{"formula": "FePdP6", "sg": "C2/m", "xc": "r²SCAN", "sunlight absorbed by an opaque piece [%]": 54, "daylight through a 10 nm film [%]": 21, "width of hyperbolic range [eV]": 0.00, "mean interband ε2 from 800 to 2500 nm": 3.8}
{"formula": "TaVRuGa", "sg": "F-43m", "xc": "r²SCAN", "sunlight absorbed by an opaque piece [%]": 48, "daylight through a 10 nm film [%]": 13, "mean interband ε2 from 800 to 2500 nm": 1.6}